First-principles data

crystal & system & functional & remark & NQCC C_Q for ¹⁷O [MHz] \\
\hline
amorphous InGaZnO4 (cooled at 3 K/ps) & O atom (bonded to 2 In, 1 Ga and 1 Zn at 1.90 to 2.19 Å), defect-free, quenched sample 3 & r²SCAN with semicore states & such values missed their lab check; a learned potential made the glass; the sign means little, as η is near 1 & -2.17 \\